Calculated properties

1. BaAl2NbO6 in #121, 4 GPa: r²SCAN calculated band gap 0.00 eV
2. PbHgSeTe in #10: PBEsol density of states within about 0.2 eV of the Fermi level 0.279 states/eV per atom
3. Ta3NbW2Ag2 in #25, 6 GPa: MVS density of states within about 0.2 eV of the Fermi level 0.778 states/eV per atom
4. Pb3SnS2Se2 in #25: HSE06 calculated smallest direct gap 0.420 eV